First-principles data

Within r2SCAN+rVV10, GaPO₄(0001) (P3₁21)/BeO(112̄0) (P6₃mc) is found to have a work of separation (WoS) of 1.24 J/m2, a closest atomic contact across the interface of 1.61 angstrom and a dipole-induced potential shift at the interface of 1.89 eV.

Within r2SCAN+rVV10, TiRe(110) (Pm3̄m)/Cu₆Sn₅(001) (C2/c) is found to have a work of separation (WoS) of 3.24 J/m2, a closest atomic contact across the interface of 2.50 angstrom and a work function of the film minus that of the substrate of 0.45 eV.

Te₂O₅(001) (P2₁)/NaScO₂(0001) (R3̄m) was studied in r2SCAN+rVV10, where its work of separation (WoS) equals 1.28 J/m2, its closest atomic contact across the interface equals 2.03 angstrom and its dipole-induced potential shift at the interface equals 5.42 eV.

Sb₂Se₃(100) (Pnma) covered by BaTiO₃(112̄0) (R3m) was studied in r2SCAN+rVV10 with HSE06 band edges, where its VBO (film − the substrate) equals -1.57 eV and its CBO (film − the substrate) equals 0.75 eV.

Within r²SCAN, the c-BN(110)–ScSb interface is found to have an interface energy of 3.10 J/m2.

Ir(111) in contact with lithiophosphate-type Li₃PO₄(110) was studied in r2SCAN+rVV10 (remark: this method failed a lab check: a work of adhesion's change between two substrates), where its interfacial cleavage energy equals 0.70 J/m2, its work of adhesion (limited to the metal's work of cohesion) equals 0.70 J/m2 and its wetting angle equals 139 degrees.

Within r2SCAN with HSE06 band edges, the GaAs(001)–ErSb interface (remark: this method failed a lab check: a barrier's change between two contacts on one III–V crystal; this method failed a lab check: a barrier's change between two nitrides or other such compounds on Si or Ge; 4f levels left out) is found to have an E_c − E_F at the interface of 0.23 eV and an E_F − E_v at the interface of 1.00 eV.

Within dielectric-dependent PBE0, the interface between SiO₀.₄₄N₁.₀₄ and monolayer MoS₂ (remark: a learned potential made the glass; this method failed its lab check) is found to have a calculated band gap of the dielectric of 5.788 eV.

Within r2SCAN+rVV10, NbSe₂(0001) (P6₃/mmc)/WS₂(0001) (P6₃/mmc) is found to have a closest atomic contact across the interface of 3.40 angstrom and a dipole-induced potential shift at the interface of 0.56 eV.

Pm-3m MgPd(110) on I-42d AgInTe2(110) was studied in r2SCAN+rVV10 (remark: this method failed a lab check: work of separation), where its work of separation (WoS) equals 1.22 J/m2.

LuTaO₄(010) (P2/c) covered by B₆As(101̄1) (R3̄m) was studied in r2SCAN+rVV10 with HSE06 band edges, where its VBO (film − the substrate) equals 2.83 eV and its CBO (film − the substrate) equals 0.52 eV.

Within r2SCAN+rVV10, P-6m2 WN(0001) on Cmcm InPO4(001) (remark: this method failed a lab check: work of separation) is found to have a work of separation (WoS) of 2.90 J/m2.